DFT results

| Crystal | Space group | Case | Method | net atomic charge of K from Bader analysis, defect charge state -2 [e] |
|---|---|---|---|---|
| rhombohedral Sb2Te3 | R-3m | K-on-Sb substitution (K_Sb) | r2SCAN+rVV10 | 0.73 |